Calculated properties

| Formula | Symmetry | Functional | Remark | Highest-frequency Γ mode without LO–TO splitting [1/cm] |
|---|---|---|---|---|
| YAgTe2 | P212121 | DFT-r2SCAN | without LO-TO splitting | 185 |